transition-state theory on r2SCAN+rVV10 run on vitreous GeS2, reaction Ge-S + H2S → Ge-SH + H-S of one molecule with one Ge-S bond, one scissile bond of 2.14 Å selected for a low-lying transition state, with 3 S around the target Ge and 2 Ge around the leaving S, whose other bond is at 100° to it (remark: not checked against measurements; a learned potential made the glass; may be several orders of magnitude too high; the attacked bond doesn't fully break; no tunnelling or back reaction) finished: decadic logarithm of the rate coefficient in s⁻¹ for a molecule in the site neighbouring the bond at 25 °C = -1.0, log10 per-bond rate (s⁻¹, equilibrated with 1 bar of gas, 25 °C) = -1.0
PBEsol on HSE06 geometries run on HfZrO4 [No. 7], Ta substituting for Hf paired with a vacant O site, polar orthorhombic phase, Hf and Zr in alternate (001) planes, charge 0, spin 1/2, on the O site with 2 Hf and 2 Zr at a mean 2.19 Å, about C1 symmetry, nucleus: Zr with 6 O at 2.07 to 2.21 Å, 3.32 Å from the atom with the most spin (remark: hardly checked against measurements for such a metal; the isotropic part is numerically unsure by about 3 MHz; the isotropic part lacks core polarization) finished: a_iso(⁹¹Zr) = 8.29 MHz
RPBE + transition-state theory with a kT/h prefactor run on a Ga dangling bond (backed by three N) near the interface of HfO2 on GaN(0001), 0.7 Å into the GaN from interface 1, the Ga face, (0001), of GaN against HfO2, total charge 0, reaction: Ga-H + HF → Ga-F + H2 (remark: one path at one site in one model; not checked against measurements) finished: log10 of the forward rate constant (s⁻¹) from the ZPE-corrected barrier at 125 °C = 4.4, log10 of the forward rate constant (s⁻¹) from the ZPE-corrected barrier at 400 °C = 8.1, log10 k_−1 (k_−1 in s⁻¹, reverse step, ZPE-corrected) at 125 °C = -1.5, log10 k_−1 (k_−1 in s⁻¹, reverse step, ZPE-corrected) at 400 °C = 4.6
r2SCAN meta-GGA run on A-La2O3, Ti substituting for La, total magnetization (μB): 1 for q = 0, 0 for q = -1, metastable minimum for q = -1 finished: mass-weighted atomic displacement between the relaxed 0 and -1 charge states = 2.53 amu^½ Å, largest atomic displacement between the 0 and -1 charge states = 0.14 Å
optB88-vdW//rev-vdW-DF2 run on reaction Hf(MeCp)2(NH2)* → Hf(MeCp)(NH2)* + (MeCp)* on Hf/N-terminated HfN(100) (remark: the same calculation in rev-vdW-DF2 missed its lab check; only an estimate, as no saddle converged) finished: reaction barrier measured from the adsorbed reactant = 0.17 eV
r2SCAN+rVV10 run on slab of hexagonal wurtzite Zn0.67Mg0.33O(0001) in contact on both sides with the Ti-terminated surface of short-circuited TiB2(0001) electrodes, thickness 8 cation planes, zigzag-chain ordered alloy (minority cation), AlB2-type TiB2 electrodes strained to the film's lattice, monodomain (remark: not checked against measurements) finished: mean out-of-plane polar cation–anion off-centring in the bulk material = 0.61 Å
DD-RSH-CAM run on GaAl3P4 [P-43m], interstitial Ni, an ordered alloy (remark: a lower state may be missing; this method missed its lab check on levels) finished: emission bandwidth at 300 K for electron capture by a center of charge +2 = 0.26 eV
rev-vdW-DF2 run on SiH3CH3* → SiH2CH3* + H* on Cl-precovered, Si-terminated NiSi2(111) (9.5 Cl/nm²), lateral cell area: 1.15 nm² (remark: the surface itself rearranges; the layer rearranges into a higher form than its reference, and a lower one may exist) finished: length of the breaking Si-H bond in the transition state = 2.04 Å, absolute value of the transition-state imaginary frequency, frozen slab = 985 cm^-1, net Bader charge on the adsorbate in the activated complex = -0.10 e, zero-point energy contribution to the forward activation barrier = -0.06 eV
HSE06 hybrid DFT run on ZnTe, Rh substituting for Zn finished: lowest stable net charge = -1 e
r2SCAN meta-GGA run on amorphous oxide of In and Zn in the atomic ratio 5:1, In atom (neighbours O at 2.06, 2.10, 2.12, 2.14 and 2.32 Å; nearest metal In at 3.16 Å; 2.47 Å from the defect) at an O vacancy (charge +2; the missing O was bonded to 3 In; nearest metals In at 2.3 Å, In at 2.5 Å, In at 2.8 Å, In at 3.2 Å and In at 3.2 Å) (remark: such values missed their lab check, which had only other elements; a learned potential made the glass) finished: quadrupole coupling constant C_Q of ¹¹⁵In = 165 MHz, EFG tensor asymmetry = 0.71
r2SCAN on r2SCAN+rVV10 geometries run on clean (101) face of TiO2 in the anatase structure, Cl atom (bonded to Si; one of 5 alike) of intact adsorbed Si2Cl6, adsorbate coverage of 0.86 per nm² (remark: at best metastable, as a reacted form is lower) finished: ground-state QTAIM charge of Cl = -0.72 e, Bader charge on core-ionised Cl, counting the hole's positive charge = 0.02 e, number of electrons gained by the adsorbate on core-hole formation from Bader analysis, which overestimates the charge transfer = 0.07, spread of initial-state Cl 2p3/2 binding-energy shifts over like sites (maximum minus minimum) = 0.32 eV
ωB97M-V/SMD//B3LYP-D4 with 12 explicit outer waters and a learned potential's vibrations run on aqueous conversion of [Ce(C3H2O4)2(H2O)4] (square antiprismatic, singlet, ligand bound by 4 carboxyl O) to [Ce(C3H2O4)2(H2O)5] (capped square antiprismatic, singlet, ligand bound by 4 carboxyl O), balanced by liquid water; ligand, in any protonation state: malonate (remark: not checked against measurements; unsure by about 10 kJ/mol) finished: Gibbs energy change under standard-state conditions at 25 °C = 10.0 kJ mol⁻¹
r2SCAN on HSE06 geometries run on monoclinic HfO2 [No. 14], Ag substituting for Hf, charge +2, spin 1/2, about C1 symmetry, nucleus: O with 3 Hf at 2.06 to 2.11 Å, 2.61 Å from the atom with the most spin finished: ¹⁷O quadrupole coupling constant = -1.26 MHz, N↑ − N↓ in the atom's Voronoi cell = 0.118 electrons
r2SCAN meta-GGA run on amorphous oxide with a metal composition of In:Ga:Zn = 2:3:1, 15 O atoms (those within 4 Å of the defect) at an O vacancy with one H 2.5 Å away (charge -1; as H on metal; the missing O was bonded to 2 In, 1 Ga and 1 Zn; the metals nearest to the vacant site are In at 1.6 Å, Ga at 1.7 Å, Zn at 2.3 Å, In at 2.6 Å and In at 3.5 Å) (remark: not checked against measurements; a learned potential made the glass; metals trap two of the electrons, and in HSE06 such forms are almost never as stable as charge +1; without the cell's charged background, about 0.2 eV higher per unit of positive charge) finished: site-averaged initial-state O 1s CLBE shift relative to the same sites without the defect = -0.11 eV
rev-vdW-DF2 run on the reaction HI* → H* + I* on Si-terminated TaSi2(10-12) precovered with 7.9 Si per nm², 1.53 nm² cell (remark: this method missed its lab check on clean surfaces' barriers) finished: reaction barrier measured from the adsorbed reactant = 0.07 eV, ETS relative to the gas-phase reactant = -0.31 eV, TS energy shift, covered minus clean surface, gas-referenced = -0.02 eV
r2SCAN meta-GGA run on amorphous oxide of In and Zn in the atomic ratio 1:3, Zn atom (bonded to 3 O; to 4 O without the defect; 2.35 Å from the defect) at an O vacancy (charge +2; the missing O was bonded to 1 In and 3 Zn; nearest metals Zn at 2.3 Å, Zn at 2.3 Å, Zn at 2.5 Å, In at 2.5 Å and Zn at 3.1 Å) (remark: not checked against measurements; a learned potential made the glass; includes a lasting rearrangement of the glass; without the cell's charged background, about 0.2 eV higher per unit of positive charge; with the core hole its sign may differ) finished: initial-state chemical shift of the Zn 1s binding energy from its mean in the defect-free film = 0.68 eV, initial-state Zn 1s core-level binding energy shift relative to the same atom in the defect-free structure = 0.70 eV
r2SCAN meta-GGA run on amorphous oxide with a metal composition of In:Ga:Zn = 4:1:1, O atom (bonded to 3 In; 2.64 Å from the defect) at interstitial H (charge +1; as a hydroxyl; nearest metals In at 2.5 Å, In at 2.5 Å, In at 2.8 Å, In at 3.0 Å and In at 3.3 Å) (remark: such values missed their lab check; a learned potential made the glass) finished: ¹⁷O quadrupole coupling constant (C_Q) = 4.20 MHz, EFG tensor asymmetry = 0.40
harmonic transition-state theory on optB88-vdW//rev-vdW-DF2 run on reaction Mo(CH2CHCH2)Cp(CO)2* → Mo(CH2CHCH2)(CO)2* + (Cp)* on Mo(110) precovered with 4.6 O per nm², lateral cell area: 1.75 nm² (remark: the same calculation in rev-vdW-DF2 missed its lab check on clean surfaces' barriers; the barrier may be too high, as the path starts above the reactants' lowest state; any barrier to entering the layer is left out; DFT didn't follow the whole path; may be too fast, as any rise to the separated fragments isn't counted) finished: base-10 logarithm of the reaction probability per incident gas molecule at 300 °C, if not blocked by the layer = 0.0
harmonic transition-state theory on optB88-vdW//rev-vdW-DF2 run on bond-breaking step HCOOH* → CHOH* + oxygen adatom on iridium (111) with a preadsorbed PF3 density of 2.9 nm⁻², lateral cell area: 1.03 nm² (remark: the same calculation in rev-vdW-DF2 missed its lab check on clean surfaces' barriers; any barrier to entering the layer is left out) finished: base-10 logarithm of the reaction probability per incident gas molecule at 300 °C, if not blocked by the layer = -6.5
r2SCAN+rVV10 run on a shorted capacitor of polar (Pca21) Hf0.5Zr0.5O2 (001) between Ti-ended TiN(111) electrodes, 8 cation planes thick, ordered alloy, rock-salt TiN strained to fit the film, abrupt single-domain model, polarization counted from cubic fluorite, polarized from bottom to top, with one added H atom in the bottom electrode, one per 79 Å², neutral cell, planes counted from the interface that the polarization points away from (remark: not checked against measurements; the film became distorted at an interface) finished: polar cation–anion offset (out of plane, cation plane no. 2) = 0.25 Å, polar cation–anion offset (out of plane, cation plane no. 3) = 0.26 Å, polar cation–anion offset (out of plane, cation plane no. 4) = 0.27 Å, polar cation–anion offset (out of plane, cation plane no. 5) = 0.26 Å, polar cation–anion offset (out of plane, cation plane no. 6) = 0.26 Å, polar cation–anion offset (out of plane, cation plane no. 7) = 0.18 Å
HISS run on CuAu-I ordered InGaAs2 [P-4m2], As on Ga's site, net spin 0 μB at charge +2 and 1 μB at charge +1 (remark: such values missed their lab check) finished: vertical PL energy, conduction band electron captured by the defect at q = +2 = 0.31 eV, vertical excitation energy from the defect level to the CBM, initial charge state +1 = 0.69 eV, vertical emission energy for radiative capture of a hole by the defect in charge state +1 = 0.25 eV, Franck-Condon photoionization energy for hole release from charge +2 = 0.64 eV
DFT-LDA run on w-ZnO:Cd with Cd at 8.33% of cation sites, (0001) film, +1% epitaxial strain, one Zn44Cd4O48 SQS supercell (remark: the same calculation in r2SCAN+rVV10 missed its lab check) finished: high-frequency dielectric constant perpendicular to the c axis = 5.45, ε∞,∥ = 5.40
DFT (PBEsol) run on polar orthorhombic HfO2 (space group 29) with cation-site Lu at 6.25% and compensating O vacancies on 1.56% of the O sublattice, coherent with the (001) plane of the polar phase at 0% biaxial strain, in its own most stable orientation, one SQS supercell (Hf30Lu2O63) (remark: not checked against measurements) finished: shortest pseudocubic lattice parameter = 5.028 Å, intermediate edge length of the pseudocubic cell = 5.066 Å, largest of the three pseudocubic cell lengths = 5.236 Å
r2SCAN on HSE06 geometries run on Si, substitutional In impurity paired with interstitial Ni, charge 0, spin 1/2, about Cs symmetry, nucleus: Si with 4 Si at 2.33 to 2.36 Å, 4.47 Å from the atom with the most spin, mean of 2 alike finished: N↑ − N↓ in the atom's Voronoi cell = 0.022 electrons
RPBE run on Ru [No. 225], (110)[1-10] shear loading, all other σij = 0 (remark: not checked against measurements; in r2SCAN an instability sets in before the peak) finished: engineering shear strain at peak shear stress = 26.3 %
PBEsol ΔSCF on r2SCAN+rVV10 geometries run on bare bixbyite In2O3(111), C atom (bonded to 3 H and C; 1.5 Å above the adsorbate-free surface's top heavy atom) of intact adsorbed Hf(NEtMe)4, coverage 0.56 per nm² (remark: not checked against measurements) finished: C 1s binding energy shift relative to C bonded to 3 H and one C in gas-phase Hf(NEtMe)4 = 0.26 eV
HSE06 hybrid DFT run on oxygen interstitial (O_i) in the vicinity of the bixbyite In2O3(001)–amorphous Al2O3 interface, distance to interface 2 = 0.4 Å, in a-Al2O3, local coordination 2 Al + 1 In at q = +2, 4 Al at q = -2 (remark: one site in one model; shallow levels aren't counted; the defect moves or rebonds away from this site; its depth differs with its charge; a lower state of another sort isn't counted) finished: most stable charge state for EF at the bixbyite In2O3 VBM = 2 e, energetically favoured charge state with the Fermi level at the CB edge of bixbyite-phase In2O3 = -2 e
r2SCAN with semicore states run on amorphous oxide with a metal composition of In:Ga:Zn = 1:4:1, Ga atom (bonded to 4 O at 1.82 to 1.97 Å), quenched structure 6, no defects (remark: such values missed their lab check; a learned potential made the glass) finished: ⁷¹Ga quadrupole coupling C_Q (eQV_zz/h) = 26.7 MHz
r2SCAN meta-GGA run on B diffusion along the Σ11 (113)[1-10] symmetric tilt grain boundary in fcc Cu (remark: this method missed its lab check) finished: E_seg relative to the most stable bulk Cu site (negative = bound) = -1.19 eV
r2SCAN meta-GGA run on Al at the coincidence boundary between Ir (111) and hexagonal wurtzite AlN (000-1) terminated by N, substitution at the most open Ir site, coverage one solute per 0.77 nm², 4 and 3 surface cells matched, relative rotation 30°, AlN strained 1% and 1% (remark: not checked against measurements; an idealized interface, with no sites tried inside the AlN) finished: segregation energy from substitutional solution in bulk iridium (negative when the solute is bound) = -0.70 eV
rev-vdW-DF2 run on cleavage of AlI3* into AlI2* and I* on the (110) face of Al/Ni-terminated NiAl predosed with 3.0 Me-amd per square nanometre, 1.64 nm² cell, Me-amd: N,N'-dimethylacetamidinate (remark: this method missed its lab check on clean surfaces' barriers; a pose with a barely broken bond is lower; an adsorbed state may be short-lived; it may split as it lands; no saddle, as the path falls straight to the products) finished: maximum energy along the proposed reaction path, relative to the adsorbed reactant = 0.14 eV
optB88-vdW//rev-vdW-DF2 run on reaction TiF4(g) + 3 SiH4(g) → TiSi2(s) + SiF4(g) + 6 H2(g) (remark: this method missed its lab check, putting depositions too far uphill) finished: electronic energy change of the reaction, ΔE = -1.07 eV, reaction free energy ΔG(T = 200 °C, pi = 1 bar for each gas) = -2.46 eV, reaction free energy ΔG(T = 300 °C, pi = 1 bar for each gas) = -2.72 eV, reaction free energy ΔG(T = 400 °C, pi = 1 bar for each gas) = -3.00 eV